Computed values

According to r2SCAN, RuAl [Pm-3m] (in shear on (001) along [100], other stresses relaxed) has a distance between the Ru-Al neighbours that the load stretches most (at 0% shear strain) of 2.582 Å, a distance between the Ru-Al neighbours that the load stretches most (at 1.4% shear strain) of 2.594 Å, a distance between the Ru-Al neighbours that the load stretches most (at 3.5% shear strain) of 2.613 Å, a distance between the Ru-Al neighbours that the load stretches most (at 7% shear strain) of 2.646 Å, a distance between the Ru-Al neighbours that the load stretches most (at 10.5% shear strain) of 2.681 Å and a distance between the Ru-Al neighbours that the load stretches most (at 14% shear strain) of 2.718 Å. At the scalar-relativistic PBE0 level, an isolated system of one neutral tin atom and one neutral iridium atom (lowest electronic state found, head-on collision, by centre-of-mass energy) (remark: not checked against measurements) shows a distance of closest approach (at 1000 eV) of 0.752 Å and a distance of closest approach (at 3000 eV) of 0.554 Å. According to HSE06-D3(BJ)//r2SCAN+rVV10, bis(tert-butylimido)bis(dimethylamido)molybdenum adsorbed on a full inhibitor layer of bis(dimethylamino)dimethylsilane (bound by SiMe2(NMe2)2 + H* → SiC4H12N* + C2H7N; 2.1 per nm²), less one molecule per cell, on amorphous SiO2 with 4.1 OH per nm² (1.45 nm² cell) (remark: not checked against measurements; one patch of a glass that a learned potential made; the reference layer relaxed to a lower form; the slab has a lower form) has a molecular adsorption energy (negative if bound) of -1.00 eV. At the r2SCAN with half a core hole level, an O atom (neighbours Zn at 1.92 Å (which has 4 O), Zn at 1.94 Å (5 O), In at 2.08 Å (5 O)) in amorphous mixed oxide of indium, gallium and zinc in the atomic proportions 1:3:6 (defect-free, quenched sample 2, 1 eV broadening, energy scale calibrated to ZnO's measured peak) (remark: such values missed their lab check; a learned potential made the glass) shows an onset of the O K-edge absorption (where the cross-section reaches 0.25 Mb) of 531.22 eV, a centroid of the O K-edge absorption (over 528 to 548 eV) of 538.38 eV and a peak energy of the O K-edge absorption (the only peak) of 536.4 eV.